Simulation summary

At the DFT (r2SCAN) level, fcc Rh(111) dosed at random with O to 8.0 atoms/nm² and then annealed (average of 2 samples, 100 Å² surface supercell) (remark: not checked against measurements) shows a fraction of reflected electrons that keep their in-plane wavevector of 0.20 and a fraction of electrons reflected into another band of 0.54.

At the r2SCAN with HSE06 band edges level, interstitial P in Al7BN8 (Cm) (an ordered alloy) (remark: a lower state may be missing; a further charge may be stable) shows a highest stable charge of 3 e and a lowest stable charge of -3 e.

At the PBE0-D3(BJ)//ωB97X-D3(BJ) level, Br⁻ formation via the gas-phase ion-pair process SnBr + e → Br⁻ + Sn⁺ + e (remark: not checked against measurements) shows a thermochemical threshold energy at 0 K of 7.30 eV.

According to r2SCAN-D4//ωB97X-D3(BJ), gaseous WO2H2 (name: dihydridodioxotungsten) (remark: not checked against measurements) has a vertical ionization energy of 11.63 eV, an adiabatic ionization energy of 11.59 eV, a vertical electron affinity of 1.56 eV, an adiabatic electron affinity of 1.90 eV and an anion vertical detachment energy of 2.50 eV.

At the hybrid DFT (HSE06) level, an As dangling bond (backed by one As, one Ga and one In) with added H near the interface of Al2O3 on As-terminated In0.5Ga0.5As(001) (0.9 Å deep in In0.5Ga0.5As, interface 1, top As-terminated In0.5Ga0.5As(001)/Al2O3 interface) (remark: one site in one model; the carrier is trapped on other atoms nearby; a lower structure may be missing; not checked against measurements) shows a binding energy (positive if bound) relative to interstitial H 9.1 Å into the In0.5Ga0.5As (Fermi level at the VBM of In0.5Ga0.5As) of 1.19 eV.

According to transition-state theory on r2SCAN+rVV10, the etch step *CuF + *F → CuF2(g) (the Cu is an adatom, and takes F from the terrace) on Cu(100) + 3.9 F nm⁻² (terrace) (1.01 nm^2 surface supercell) (remark: not checked against measurements; a higher saddle may lie on the way; the products lie above the transition state) has a log10 of the rate constant of crossing the barrier in s⁻¹ (25 °C) of 9.2, a log10 of the rate constant of crossing the barrier in s⁻¹ (250 °C) of 10.8 and a log10 of the rate constant of crossing the barrier in s⁻¹ (600 °C) of 11.6.

According to HSE06-D3(BJ)//r2SCAN+rVV10, the etch reaction MgF2(s) + 2 CH4(g) → Mg(CH3)2(g) + 2 HF(g) of MgF2 bulk phase (P42/mnm) (remark: only r2SCAN+rVV10 has a lab check's verdict) has an overall reaction energy per atom removed of 8.25 eV.

At the DFT (r2SCAN) level, interstitial F in a non-crystalline In-Ga-Zn mixed oxide (In:Ga:Zn = 1:3:6 by moles of metal) (fluoride site in the -1 state, F bound to 3 Zn (2.06, 2.09, 2.23 Å), E_F at the CB edge, vs. ½F2) (remark: a learned potential made the glass; not checked against measurements; one site in one model) shows a formation energy (charge -1) of -3.60 eV.

At the DD-PBE0 level, F_O in amorphous In-Ga-Zn-O (In:Ga:Zn = 1:4:1) (O site originally coordinated by Ga (1.82 Å), Zn (1.96 Å) and In (2.08 Å)) (remark: a learned potential made the glass; not checked against measurements; one site in one model) shows a transition level below conduction band (+1/-1) of 0.08 eV.

According to DFT (r2SCAN), MnP-type NiSi(010) with a thin melt-quenched Ta overlayer (surface cell of 114 Å², layer of 26 atoms/nm², ensemble average over 2 samples) (remark: a learned potential made the layer) has a mean Ni-Ta bond length between added atoms and the substrate of 2.87 Å and a mean Si-Ta bond length between added atoms and the substrate of 2.69 Å.

At the DFT (PBEsol) level, the Σ13 (431)[-111] symmetric tilt grain boundary in bcc W (remark: not checked against measurements) shows a work of separation of 5.19 J/m².

According to r2SCAN with semicore states, a Ga atom (bonded to 4 O at 1.80 to 1.93 Å) in low-density a-InGaZnO4 model with ρ = 5.24 g·cm⁻³ (non-defective cell, melt-quench realization 4) (remark: such values missed their lab check; a learned potential made the glass) has a quadrupole coupling C_Q of ⁷¹Ga of 27.0 MHz.